compound	space group	case	theory	remark	result
alpha-quartz SiO2	#154	complex of substitutional Mg on the Si site and a H interstitial defect, net spin 0 μB at charge +1 and 1 μB at charge 0, in a metastable form at charge +1	DFT-HSE06	it has rearranged away from the named sites	(+/0) donor level above the valence band 1.43 eV; (+/0) donor level below the conduction band 6.39 eV
the gas-phase ligand exchange NbF5 + SiCl4 → NbClF4 + SiCl3F	-	-	ωB97X-D3(BJ)	-	singlet TS entropy relative to isolated reactants (T = 298 K, p = 1 bar) -163.0 J/(mol K); ΔE_ZPE (singlet TS minus separated reactants) 2.4 kJ/mol
gas-phase reaction MoOCl3 → MoOCl2 + Cl	-	-	PBE0-D3(BJ)	-	reactant Mo-Cl distance to the leaving group 2.248 Å; total Wiberg-Mayer bond order to the leaving ligand 0.91; relaxed bond force constant k_relaxed for the bond that dissociates 267 N/m; net Bader charge on the leaving group in the reactant -0.49 e; vertical electronic dissociation energy (unrelaxed fragments) 394 kJ/mol
Ru(0001) (clean surface)	-	reaction AlMe2(OiPr) → AlMe(OiPr)* + Me* (AlMe2(OiPr) = isopropoxodimethylaluminium) at a full inhibitor layer of acetylacetone (enol) (bound by Hacac → C5H7O2* + ½ H2; 2.5 per nm²), less one molecule per cell,, 1.57 nm² cell, gas at 10 Pa	transition-state theory on rev-vdW-DF2//r²SCAN+rVV10	not checked against measurements; other bonds change too; with estimated vibrations	log10 of the net rate per site in s⁻¹ at 150 °C, ignoring competing reactions 4.4; log10 of the net rate per site in s⁻¹ at 250 °C, ignoring competing reactions 4.3; log10 of the net rate per site in s⁻¹ at 350 °C, ignoring competing reactions 4.3
cleavage of the FeCl2–Cl bond in gas-phase FeCl3	-	-	PBE0-D3(BJ)//ωB97X-D3(BJ)	not checked against measurements	bond dissociation energy (BDE) at 0 K 2.39 eV
bare Si0.5Ge0.5(100), with buckled dimers (p(2×2)) versus amorphous SiO2 with 4.1 OH per nm²	-	initial uptake of SiH4 with no inhibitor, precursor at 10 Pa	transition-state theory on rev-vdW-DF2//r²SCAN+rVV10 (no better than guessing on published processes)	this method missed its lab check on sticking probabilities; first steps on ideal surfaces, not a film's selectivity; one patch of a glass that a learned potential made; the slab has a lower form; this approach missed its lab check on selectivity	log10 of the uptake rate on bare SiGe over that on SiO2 (400 °C) 7.3
glassy HfF4	-	ligand transfer F* + AlCl(CH3)2 → Cl* + AlF(CH3)2, which hands Cl to a top Hf atom (originally bonded to 6 F), 1.39 nm² cell	r²SCAN+rVV10	this method missed its lab check on barriers; a barrierless path may exist; a ligand has nearly transferred in the adsorbed state; a lower path may exist; much of the barrier may be the way back from a partly reacted state; one site of one small amorphous model	activation energy from the adsorbed state 0.99 eV; overall activation barrier including product desorption (maximum energy increase from any state to a subsequent one) 1.80 eV
Σ11 (441)/(-2-25)[1-10] asymmetric tilt grain boundary in bcc W	-	-	LAK + Landauer transport	the same calculation in r2SCAN missed its lab check	RA 2.20 fΩ m²; average probability that an electron coming from the (441) grain is reflected 60.5 %; average probability that an electron coming from the (-2-25) grain is reflected 62.3 %; Landauer G/A 0.2793 ×10¹⁵ S/m²
gas-phase reaction vtms → Si(CH3)2(CHCH2) + CH3	-	vtms: vinyltrimethylsilane, SiC5H12	ωB97M-V//PBE0-D3(BJ)	-	reaction enthalpy at 298 K 387.5 kJ/mol
RhZrP	#62	r2SCAN structure, axes b < a < c	r²SCAN + Boltzmann transport with a constant mean free path	this method missed its lab check; its Fermi surface is small, so slight doping could change this greatly; the mean Hall coefficient's sign depends on the scattering that is assumed; the bands' parts of the mean Hall coefficient nearly cancel, so unequal scattering could change even its sign	ordinary Hall coefficient for B ∥ a and ωcτ ≪ 1 at 295 K (RH < 0 for electrons) 11.8 ×10⁻¹⁰ m³/C; ordinary Hall effect (OHE) coefficient in a weak b-axis magnetic field at 295 K (negative for electrons) 19.9 ×10⁻¹⁰ m³/C; low-field ordinary Hall coeff. (295 K, B ∥ c, n-type negative) 112 ×10⁻¹⁰ m³/C; direction-averaged ordinary low-field Hall coefficient RH at 295 K (negative for electrons) 47.8 ×10⁻¹⁰ m³/C
the aqueous cleavage of the B-O bond of B(OH)2-OSi(OH)3 (a cluster model of borosilicate glass) by NH3	-	3 further explicit waters, etchant at 1 mol/L, associative path	LC-ωPBE-D3(BJ)/SMD//B3LYP-D4	this method missed its lab check	Δ‡G at 25 °C (greatest increase from the reactants or any preceding local minimum) 95.5 kJ/mol; log10 of the reaction rate per bond in 1/s from the Eyring equation at 25 °C with 1 M etchant -3.9
GaN (P63mc) with Si on 6.25% of the N sites (2.7×10²¹ cm⁻³)	-	periodic array of neutral dopants, at the undoped r2SCAN lattice, no spin-orbit coupling	LAK on r²SCAN geometries	not checked against measurements	total spin moment per impurity 0.56 Bohr magnetons; local spin moment m_Si 0.12 Bohr magnetons; magnetization on the sites adjacent to Si 0.10 Bohr magnetons